Within DFT (r2SCAN), double perovskite Ba2EuNbO6 [No. 225] is found to have an other spins edge below the valence band top of 0.79 eV and an other spins edge above the conduction band bottom of 2.32 eV. Within r²SCAN+rVV10, Ag5In2Cl12 [No. 12] is found to have a net magnetic moment of 0.0 μB/atom. Within DFT (r2SCAN), Cr3S4 [No. 227] is found to have a mean Bader charge (Cr) of 1.33 e and a mean Bader charge (S) of -1.00 e. TiRh2 [No. 62] was studied in DFT (r2SCAN), where its bulk modulus equals 231 GPa. Within DFT (r2SCAN), Ta4GaGeC2 [P-6m2] is found to have a mean Bader charge (Ta) of 1.43 e, a mean Bader charge (Ga) of -0.73 e, a mean Bader charge (Ge) of -0.97 e and a mean Bader charge (C) of -2.01 e. BaCu5In [No. 119] was studied in DFT (r2SCAN), where its states at the Fermi level equals 0.32 per eV per atom. Within DFT (r2SCAN), HfCrZn11 [C2/m] is found to have a states at Fermi level with spin-orbit coupling of 0.26 per eV per atom and a cohesive energy with spin-orbit coupling of 2.05 eV/atom. Within DFT (r2SCAN), Ca2NbIr4Ge3 [No. 115] is found to have a calculated band gap of 0.0 eV. Pd4PtSn [Cmmm] was studied in DFT (r2SCAN), where its states at the Fermi level per eV per atom of its element (Pd 4d) equals 0.52, its states at the Fermi level per eV per atom of its element (Pt 5d) equals 0.66, its states at the Fermi level per eV per atom of its element (Sn 5s) equals 0.14 and its states at the Fermi level per eV per atom of its element (Sn 5p) equals 0.17. Within DFT (r2SCAN), AgGaSn3 [No. 12] is found to have a bulk modulus of 49 GPa. Ti4GeSe8 [No. 166] was studied in DFT (r2SCAN), where its electrons per atom (filled shells, Ti 3d) equals 2.7, its band centre from the Fermi level (filled shells, Ti 3d) equals -2.96 eV, its electrons per atom (filled shells, Ge 4s) equals 1.8, its band centre from the Fermi level (filled shells, Ge 4s) equals -7.75 eV, its electrons per atom (filled shells, Ge 4p) equals 1.8 and its electrons per atom (filled shells, Se 4p) equals 4.5. Within DFT (r2SCAN), Ba2RhPt3Sn4 [P-4m2] is found to have a unscreened plasma energy of free electrons of 4.02 eV, a least unscreened plasma energy over polarisations of 2.50 eV, a lowest plasmon of 11.71 eV, a plasmonic quality −ε1/ε2 at 633 nm of 0.53, a sunlight absorbed by an opaque piece of 39 % and a daylight through a 10 nm film of 36 %. K2Cd(SeO4)2·2H2O [No. 2] was studied in DFT (r2SCAN), where its nearest neighbours (H–O) equals 0.97 Å, its nearest neighbours (Se–O) equals 1.63 Å, its nearest neighbours (Cd–O) equals 2.27 Å and its nearest neighbours (K–O) equals 2.73 Å. MgPd2In6 [No. 12] was studied in DFT (r2SCAN), where its electrons per atom (filled shells, Pd 4d) equals 9.4, its band centre from the Fermi level (filled shells, Pd 4d) equals -3.58 eV, its electrons per atom (filled shells, In 5s) equals 1.2, its band centre from the Fermi level (filled shells, In 5s) equals -5.34 eV, its electrons per atom (filled shells, In 5p) equals 2.0 and its band centre from the Fermi level (filled shells, In 5p) equals -3.25 eV. BaMnSe3 [No. 11] was studied in hybrid DFT (HSE06), where its calculated gap of one spin equals 2.28 eV. Within r²SCAN+rVV10, Rb2GeAs2 [No. 72] is found to have a nearest neighbours (Ge–As) of 2.46 Å and a nearest neighbours (Rb–Ge) of 3.54 Å.